Calculated properties

## La5NiBi2 [Pnma, no. 62]
r²SCAN results
calculated energy gap: 0.0 eV

## Ta2MoN5(001) surface [Cmcm, no. 63]
r²SCAN+rVV10 results
vacuum work function: 4.4 eV